First-principles data

In3GaAl2As6 (Cm), Sn substituting for In (site 2 of 3), 1 in 9 by AM05 (remark: doubtful: it includes the strain energy of another functional's geometry) => substitution energy 0.93 eV
cubic Laves phase TaCo₂, La dopant on a Ta site, 1 in 8 by LDA (remark: doubtful: it includes the strain energy of another functional's geometry) => substitution energy 1.93 eV